amorphous indium-zinc oxide (5:1 In:Zn), O atom (bonded to 4 In at 2.07 to 2.36 Å), non-defective cell, melt-quench realization 4
functional: HSE06 on r²SCAN geometries
remark: such values missed their lab check; a learned potential made the glass
¹⁷O NMR quadrupolar coupling parameter C_Q: 2.09 MHz

the reaction NiCp(NO)* → Ni(Cp)* + NO* on Si-terminated NiSi2(111) precovered with 15.6 Ni per nm², 1.15 nm² cell
functional: harmonic transition-state theory on r²SCAN+rVV10//rev-vdW-DF2
remark: the same calculation in rev-vdW-DF2 missed its lab check on clean surfaces' barriers; may be too fast, as any rise to the separated fragments isn't counted
log₁₀ of the forward rate constant k_f (s⁻¹) at 200 °C: 2.1
log₁₀ of the forward rate constant k_f (s⁻¹) at 300 °C: 4.0
log₁₀ of the forward rate constant k_f (s⁻¹) at 400 °C: 5.3
log10 of the probability of reaction per surface impingement from the gas at 300 °C: 0.0

(001)-oriented o-Hf0.5Zr0.5O2 (Pca2_1) between two shorted LaNiO3(001) electrodes terminated by LaO planes, 8 cation planes thick, ordered alloy, cubic perovskite LaNiO3 strained to fit the film, abrupt single-domain model, polarization counted from cubic fluorite
functional: RPBE on r²SCAN+rVV10 geometries
remark: not checked against measurements; the electrode is strained by up to 6.2%; an electrode reconstructed
out-of-plane electric field in the film (negative when opposite to the polarization): -2.0 MV/cm

orthorhombic (Pca2_1) Hf0.5Zr0.5O2(001) ferroelectric capacitor with Mo(110) electrodes at zero bias, 8 cation planes thick, ordered alloy, bcc Mo strained to fit the film, abrupt single-domain model, polarization counted from cubic fluorite, polarized from bottom to top, with one added H atom in the top electrode, one per 79 Å², neutral cell
functional: LDA on r²SCAN+rVV10 geometries
remark: not checked against measurements
formation energy of the inserted hydrogen atom relative to H2 at 0 K, uncorrected: -0.04 eV

gas-phase dissociative ionization e⁻ + Zr(tBu)(OMe)3 → Zr(tBu)(OMe)2 + OCH3⁺ (rearranged) + 2 e⁻
functional: PBE0-D3(BJ)//ωB97X-D3(BJ)
remark: not checked against measurements
0 K thermochemical limit for the reaction: 12.21 eV

wurtzite aluminium nitride [P63mc, #186], hafnium–titanium defect pair (Hf_Al–Ti_Al), charge +1, spin 1/2, about Cs symmetry, nucleus: N with 3 Al at 1.88 to 1.93 Å, 1 Ti at 2.04 Å and 1 Hf at 2.90 Å, 2.04 Å from the atom with the most spin
functional: PBEsol on HSE06 geometries
isotropic hyperfine parameter A_iso of ¹⁴N: -2.68 MHz
axial part b of the ¹⁴N hyperfine interaction (A∥ = a_iso + 2b): 1.91 MHz
¹⁴N quadrupole coupling constant e²qQ/h: -0.56 MHz
spin-up minus spin-down electron count in the atom's Voronoi cell: 0.046 electrons

t-HfO2 (110) slab in vacuum (P42/nmc, 8 cation layers), indices based on a 3.6 × 3.6 × 5.2 Å unit cell, F substituted for 2 O per 26 Å² on each face, 2 F per O removed
functional: HSE06 on r²SCAN+rVV10 geometries
remark: not checked against measurements; the bare film is only metastable; it may have no barrier to the lower form; only metastable
substitution energy per O replaced with 2 F, relative to the clean slab, with HF as reactant and H2O as by-product (negative if exothermic): -2.584 eV
ionisation energy change ΔIE from the bare film (bulk band-edge reference, two-face average): 0.06 eV

gas-phase insertion Si(CH3)3(N(CH3)2) + SiHCl → CH3N(CH3)Si(CH3)2SiHClCH3
functional: CCSD(T)//ωB97X-D3(BJ)
enthalpy change of the reaction at 298 K: -186.0 kJ mol⁻¹

amorphous oxide with a metal composition of In:Ga:Zn = 1:4:1, O atom (bonded to 3 Ga; 2.83 Å from the defect) at an O vacancy holding two H (charge +2; as one H on metal and a hydroxyl; the missing O was bonded to 1 In, 1 Ga and 1 Zn; nearest metals Ga at 2.0 Å, In at 2.2 Å, Zn at 2.2 Å, Ga at 3.2 Å and Ga at 3.8 Å)
functional: DFT (r2SCAN)
remark: not checked against measurements; a learned potential made the glass; without the cell's charged background, about 0.2 eV higher per unit of positive charge; with the core hole its sign may differ
O 1s binding energy shift without final-state effects, relative to the O average in the defect-free film: 0.11 eV
initial-state O 1s core-level binding energy shift relative to the same atom in the defect-free structure: -0.21 eV

O vacancy with 2 added H atoms near the amorphous HfO2/amorphous SiO2 interface, 2.7 Å deep in a-HfO2, measured from interface 1
functional: HISS
remark: one site in one model; the glass itself may hold the carrier; the same calculation in HSE06 missed its lab check
Fermi level above the amorphous HfO2 VBM at which charge states 0 and -2 have equal formation energy: 5.55 eV

amorphous indium-gallium oxide (2:1 In:Ga), O atom (neighbours In at 2.16 Å (which has 5 O), In at 2.17 Å (5 O), In at 2.21 Å (5 O), In at 2.31 Å (6 O); 2.88 Å from the defect) at an O vacancy holding two H (charge 0; as two H on metals; the missing O was bonded to 4 In; nearest metals In at 2.2 Å, In at 2.2 Å, In at 2.3 Å, In at 2.4 Å and Ga at 3.7 Å)
functional: LAK on r²SCAN geometries
remark: such values missed their lab check; a learned potential made the glass
¹⁷O NMR quadrupolar coupling parameter C_Q: -3.00 MHz
quadrupole asymmetry parameter η: 0.68

gas-phase abstraction Ru(chd)(CO)3 + Br → Ru(cyclo[CH2CHCHCHCHCH])(CO)3 + HBr, chd: 1,3-cyclohexadiene
functional: PBE0-D3(BJ)//ωB97X-D3(BJ)
remark: the same calculation in ωB97M-V missed its lab check on transition metals' reaction enthalpies
enthalpy change of the reaction at 298 K: -4.8 kJ mol⁻¹

aqueous cleavage of the Si-C bond of SiF3-C≡CH (a cluster model of a low-k film, as made or after a plasma) by water, model with 3 extra explicit waters, reacting associatively in pure water
functional: ωB97M-V/SMD//B3LYP-D4
remark: this method missed its lab check
electronic part (gas phase) of the Gibbs activation barrier at 25 °C: 95.9 kJ mol⁻¹
implicit solvation contribution to the free energy barrier at 25 °C: 2.9 kJ mol⁻¹
zero-point energy contribution to the Gibbs free energy of activation at 25 °C: -18.4 kJ mol⁻¹
thermal enthalpy term in the activation free energy at 25 °C: 1.6 kJ mol⁻¹
entropy correction (-TΔS) to the Gibbs activation energy at 25 °C: -4.0 kJ mol⁻¹

clean (110) surface of tantalum, surface Ta atom (bonded to 10 Ta, and to O of the adsorbate; 0.1 Å above the adsorbate-free surface's top heavy atom; one of 7 alike) beside reacted RuO4 (split into ORu (on Ta) and 3 × O (on Ta)), adsorbed at an areal density of 0.81/nm²
functional: r²SCAN on r²SCAN+rVV10 geometries
remark: other products may be lower
ground-state q_Bader(Ta): 0.32 e
atoms-in-molecules (AIM) charge on Ta with the core vacancy present and its charge counted: -0.35 e
highest minus lowest initial-state Ta 4f7/2 core-level shift (CLS) among like atoms: 0.13 eV

initially bare Mo(100), after adsorbing 1.3 Br per nm², 0.79 nm² cell
functional: r²SCAN+rVV10
remark: a rebuilt layer, which a real surface needn't reach; r2SCAN+rVV10's magnetism here may be an artefact; this method missed its lab check on level shifts
WF: 4.11 eV
work function shift with respect to the unmodified surface: -0.04 eV

WOF3 + SiCl3F abstraction channel of the gas-phase WOF4 + SiCl3 reaction
functional: ωB97X-D3(BJ)
entropy of activation at 298 K with respect to the free reactants (doublet channel, 1 bar standard state): -164.3 J/(mol K)
change in zero-point energy on going from the free reactants to the doublet transition state: -0.1 kJ mol⁻¹

the gas-phase protolysis Sn(OH)Cl + H2O → Sn(OH)2 + HCl
functional: collision-limit rate theory on ωB97M-V//ωB97X-D3(BJ)
remark: this method missed its lab check on rates; no saddle was found, and the real rate may be far lower
log10 k_∞ at 100 °C (upper limit, k_∞ in cm³ molecule⁻¹ s⁻¹): -18.7
log10 k_∞ at 200 °C (upper limit, k_∞ in cm³ molecule⁻¹ s⁻¹): -16.8
log10 k_∞ at 300 °C (upper limit, k_∞ in cm³ molecule⁻¹ s⁻¹): -15.5
log10 k_∞ at 400 °C (upper limit, k_∞ in cm³ molecule⁻¹ s⁻¹): -14.6

amorphous In-Zn oxide (In:Zn = 1:3), O atom (bonded to 1 In and 3 Zn; 3.84 Å from the defect) at two interstitial H from a split H2 (charge 0; as one H on metal and a hydroxyl; the metals nearest to either H are Zn at 1.6 Å, Zn at 2.3 Å, Zn at 2.4 Å, Zn at 2.4 Å and Zn at 2.6 Å)
functional: DFT (r2SCAN)
remark: not checked against measurements; a learned potential made the glass; with the core hole its sign may differ
O 1s binding energy shift without final-state effects, relative to the O average in the defect-free film: -0.28 eV
initial-state O 1s core-level binding energy shift relative to the same atom in the defect-free structure: 0.15 eV

gas-phase dissociation GeCl(NMe2)2⁺ → GeCl(NMe2) + NMe2⁺ (rearranged)
functional: ωB97M-V//ωB97X-D3(BJ)
remark: not checked against measurements
dissociation energy at 0 K: 0.17 eV

gas-phase dissociative electron attachment e⁻ + MgCp2(NH3) → MgCp(NH3)⁻ (as loosely held pieces) + Cp
functional: PBE0-D3(BJ)//ωB97X-D3(BJ)
remark: not checked against measurements
0 K thermochemical limit for the reaction: 2.54 eV

SiBrI* → SiI* + Br* on the Mo/Si-terminated (110) surface of tetragonal MoSi2
functional: harmonic transition-state theory on RPBE//rev-vdW-DF2
remark: no saddle, as the path falls straight to the products
log₁₀ of the forward rate constant k_f (s⁻¹) at 200 °C: 11.6
log₁₀ of the forward rate constant k_f (s⁻¹) at 300 °C: 11.7
log₁₀ of the forward rate constant k_f (s⁻¹) at 400 °C: 11.8
log10 of the reverse reaction rate per site in s⁻¹ at unit coverages and 300 °C: 9.6

BAs [F-43m], interstitial Li at the B core of the 90° Shockley partial, Burgers vector 1/6⟨112⟩, line along ⟨110⟩, glide plane (111), core structure: glide set, with the double-period reconstruction, one defect per 13.5 Å of line
functional: HSE06 on r²SCAN geometries
remark: the same calculation in r2SCAN missed its lab check in Si; includes the potential of a charged line, which depends on the cell
dislocation binding energy for a Fermi level 0.13 eV above the valence band maximum, positive if attractive: 1.03 eV
dislocation binding energy for a Fermi level 0.98 eV above the valence band maximum, positive if attractive: 1.03 eV

isolated Au adatom on Cu(110) under 1.5% biaxial tensile strain
functional: transition-state theory on PBEsol with r²SCAN+rVV10's prefactor
remark: not checked against measurements
hop frequency per pathway in the second easiest direction at 25 °C: 6.3e-09 s⁻¹
hop frequency per pathway in the second easiest direction at 100 °C: 8.3e-05 s⁻¹
hop frequency per pathway in the second easiest direction at 250 °C: 4.2 s⁻¹
hop frequency per pathway in the second easiest direction at 400 °C: 1700 s⁻¹

a-Si2N2O with 1.7 NH2/nm², 3.4 OH/nm² and 3.4 NH/nm², surface Si atom (bonded to O and 2 N, and to O of the adsorbate; 1.9 Å below the adsorbate-free surface's top heavy atom) beside adsorbed atomic O, adsorbed at an areal density of 0.85/nm²
functional: PBEsol ΔSCF on r²SCAN+rVV10 geometries
remark: its lab check passed, but had no case like this; one small patch, and a learned potential made the glass; the surface is metastable, as it has a lower form; a bond of the surface opens
Si 2p3/2 binding energy (referenced to the vacuum level of the adsorbate-free surface, calibrated to one measured line): 106.73 eV
Si 2p3/2 binding energy shift relative to the substrate peak: 0.26 eV